Simulation summary

Calculations on FrNiAlF6 (Imma) (at 600 K) with r2SCAN+U yield a median free path ℓ of the phonons that carry heat of 1.1 nm, a median v_g of heat-carrying phonons of 1.9 km/s and a median phonon lifetime (heat-carrying modes) of 0.67 ps.
With DFT (r2SCAN), we obtain for YSb5O12 (No. 166) a 298 K rms displacement ⟨u_c²⟩^(1/2) of yttrium atoms of 0.080 Å, a square root of the mean-square displacement (MSD) of Y along an axis normal to c at 298 K of 0.171 Å, a 298 K rms displacement ⟨u_c²⟩^(1/2) of antimony atoms of 0.064 Å, a square root of the mean-square displacement (MSD) of Sb along an axis normal to c at 298 K of 0.069 Å, a 298 K rms displacement ⟨u_c²⟩^(1/2) of oxygen atoms of 0.087 Å and a square root of the mean-square displacement (MSD) of O along an axis normal to c at 298 K of 0.094 Å.
With r2SCAN + SOC, we obtain for p-type carriers in LaPdSbO6 (No. 163) (remark: The holes are so heavy that they may hop rather than move in bands, which the calculation assumes) a peak τ-scaled power factor σS²/τ at 300 K of 15 ×10¹⁰ W/(m K² s), a peak τ-scaled power factor σS²/τ at 600 K of 17 ×10¹⁰ W/(m K² s) and a peak τ-scaled power factor σS²/τ at 900 K of 18 ×10¹⁰ W/(m K² s).
Calculations on electrons in β-Sr2SiO4 (P21/c) with r2SCAN + SOC yield a Seebeck coefficient at 300 K and a carrier concentration of 1e+18 cm⁻³ of -389 uV/K, a Seebeck coefficient at 300 K and a carrier concentration of 1e+19 cm⁻³ of -199 uV/K and a Seebeck coefficient at 300 K and a carrier concentration of 1e+20 cm⁻³ of -61 uV/K.